DFT results

When Th diffusion along the Σ9 (221)[1-10] STGB in fcc Ir is calculated with DFT (r2SCAN) (remark: this method missed its lab check), the segregation energy from its most stable site in bulk Ir (negative if bound) is -3.47 eV.